{"formula": "W2Ta2Ge3Si5", "sg": "Pm", "case": "[001] axis strained uniaxially by +2.4%", "xc": "PET-OMAD-S (machine-learned potential)", "E_strain [meV per atom]": 8.842, "stress along the uniaxial loading direction (positive for tension) [GPa]": 7.839}
{"formula": "EuCo2Si2", "sg": "I4/mmm", "case": "-3% biaxial strain in the (001) plane, other dimensions held", "xc": "MACE-MPA-0 (machine-learned potential)", "E_strain [meV per atom]": 27.01, "average in-plane stress (tensile positive) [GPa]": -9.969}
{"formula": "ordered ZnS0.875Se0.125", "sg": "P3m1", "case": "(0001) biaxial strain, ε = +0.75%", "xc": "Stillinger-Weber (force field)", "E_strain [meV per atom]": 0.762, "average in-plane stress (tensile positive) [GPa]": 0.813}
{"formula": "ordered Sn0.25Si0.75C", "sg": "Amm2", "case": "[001] axis strained uniaxially by +4.5%", "xc": "r2SCAN", "E_strain [meV per atom]": 20.75, "stress along the uniaxial loading direction (positive for tension) [GPa]": 13.11}
{"formula": "Ag2BaO2", "sg": "I41/amd", "case": "(110) biaxial strain, ε = -0.5%", "xc": "PBEsol", "E_strain [meV per atom]": 0.362, "average in-plane stress (tensile positive) [GPa]": -0.574}
{"formula": "AlInCu2O4", "sg": "C2/m", "case": "(010) biaxial strain, ε = -0.5%", "xc": "PBEsol", "E_strain [meV per atom]": 0.763, "average in-plane stress (tensile positive) [GPa]": -1.848}
{"formula": "ZrSi2O6", "sg": "C222", "case": "(001) plane strained biaxially by +3.6%, remaining dimensions unchanged", "xc": "PBE", "E_strain [meV per atom]": 28.05, "average in-plane stress (tensile positive) [GPa]": 7.152}
{"formula": "α-trisilicon tetranitride", "sg": "P31c", "case": "(0001) plane strained biaxially by +1%, remaining dimensions unchanged", "xc": "PET-OMat-S (machine-learned potential)", "E_strain [meV per atom]": 3.264, "average in-plane stress (tensile positive) [GPa]": 4.990}
{"formula": "Mg3Ag13", "sg": "P4mm", "case": "-2% biaxial strain in the (001) plane", "xc": "EAM (force field)", "E_strain [meV per atom]": 2.971, "average in-plane stress (tensile positive) [GPa]": -1.484}
{"formula": "baddeleyite-type TaNO", "case": "[001] axis strained uniaxially by -2.4%", "xc": "PBE", "E_strain [meV per atom]": 8.053, "stress along the uniaxial loading direction (positive for tension) [GPa]": -9.598}
{"formula": "Sn3Ge3Si6N16", "sg": "P1", "case": "(010) plane strained biaxially by -2.25%, remaining dimensions unchanged", "xc": "PET-OMat-S+D3(BJ) (machine-learned potential)", "E_strain [meV per atom]": 17.11, "average in-plane stress (tensile positive) [GPa]": -10.27}
{"formula": "VFeO3", "sg": "R3c", "case": "(0001) biaxial strain, ε = +1.5%", "xc": "SevenNet-l3i5 (machine-learned potential)", "E_strain [meV per atom]": 3.265, "average in-plane stress (tensile positive) [GPa]": 3.373}
{"formula": "Ge2SbScTe5", "sg": "P3m1", "case": "(0001) biaxial strain, ε = +3.6%", "xc": "LDA", "E_strain [meV per atom]": 19.43, "average in-plane stress (tensile positive) [GPa]": 2.967}
{"formula": "chromous oxide (CrO)", "sg": "P42/mmc", "case": "(001) plane strained biaxially by +1.6%, remaining dimensions unchanged", "xc": "CHGNet 0.3.0 (machine-learned potential)", "E_strain [meV per atom]": 2.498, "average in-plane stress (tensile positive) [GPa]": 1.911}
{"formula": "RhFe3N", "sg": "Pm-3m", "case": "(111) biaxial strain, ε = +1.6%", "xc": "PBE", "remark": "doubtful", "E_strain [meV per atom]": 4.344, "average in-plane stress (tensile positive) [GPa]": 3.548}
{"formula": "Ta3Si", "sg": "P42/n", "case": "+0.8% uniaxial strain along [001]", "xc": "PET-OMAD-S (machine-learned potential)", "E_strain [meV per atom]": 0.662, "stress along the uniaxial loading direction (positive for tension) [GPa]": 1.564}